Computed values

## Ti(SCN)2Cl2 [P-1]
r2SCAN+rVV10 results
formation energy: -0.57 eV/atom

## Dy₃Rh₂PdBi₃ [#189]
DFT-r2SCAN results
remark: 4f moments left out
net magnetic moment μ: 0.00 Bohr magnetons per atom

## IrGeP [#31]
DFT-HSE06 results
theoretical direct band gap: 1.08 eV

## sulfur monochloride (SCl) [#41]
r2SCAN+rVV10 results
electric field gradient Vzz at the Cl site: 34.61 10²¹ V/m²
field-gradient asymmetry (Vxx − Vyy)/Vzz at the Cl nucleus: 0.09
chlorine-35 nuclear quadrupole resonance (NQR) frequency: 34.23 MHz
³⁵Cl NQCC: 68.36 MHz

## CsLi(NH2)2 [P6222]
r2SCAN+rVV10 results
net magnetic moment μ: 0.00 Bohr magnetons per atom

## Cs₂Pd₃S₄ [#69]
DFT-r2SCAN results
volumetric mass density: 4.87 g/cm^3
decomposition energy (negative if stable): -97 meV atom⁻¹
cohesive energy (E_coh): 3.73 eV/atom
experimental value: Cs2Pd3S4 (C2/m): density = 5.07 g/cm³ (X-ray)

## CsCu₂Br₃ [#63]
r2SCAN+rVV10 results
volumetric mass density: 4.95 g/cm^3
cohesive energy (E_coh): 3.18 eV/atom

## calcium lanthanum sulfide (CaLa₂S₄) [#122]
r2SCAN+rVV10 results
mean atomic volume: 23.2 Å^3/atom

## GeOsS [#31]
r2SCAN, of the electrons alone, at long wavelengths results
optical index n: 4.140
n_max − n_min: 0.466

## La4O2N2Se [R3m]
DFT-r2SCAN results
remark: without LO-TO splitting
maximum zone-center phonon frequency (no LO-TO splitting): 469 1/cm

## S₂I₂ [#41]
DFT-HSE06 results
theoretical direct band gap: 2.29 eV

## Li2Cd2AsI3 [P-4m2]
r2SCAN+rVV10, with polar phonons by Feynman's polaron results
Fröhlich polaron mass for electrons: 0.269 m₀

## Sb3AsO6 [P1]
rev-vdW-DF2 results
mean atomic volume: 17.2 Å^3/atom

## CaGeN₂ [#122]
DFT-PBEsol results
formation energy: -0.76 eV/atom

## Hf3Tc2Zn [P-3m1]
DFT-r2SCAN results
logarithmic average phonon frequency ω_log in r2SCAN: 14.7 meV
electron–phonon coupling constant times mean square phonon energy in r2SCAN: 73 meV²

## Li₂BaSrBi₂ [#187]
r2SCAN+rVV10 results
volumetric mass density: 5.86 g/cm^3
decomposition energy (negative if stable): 6 meV atom⁻¹
cohesive energy (E_coh): 3.10 eV/atom